{"compound": "TaWO4", "space_group": "Cmmm", "system": "(010) surface, 14.1 Å film", "method": "DFT-PBEsol", "remark": "doubtful", "density of states within about 0.2 eV of the Fermi energy [states/eV per atom]": 0.423}
{"compound": "W2ZrMoSe8", "system": "free-standing 2D crystal", "method": "GFN1-xTB (tight binding)", "average in-plane Young's modulus Y2D [N/m]": 66.51}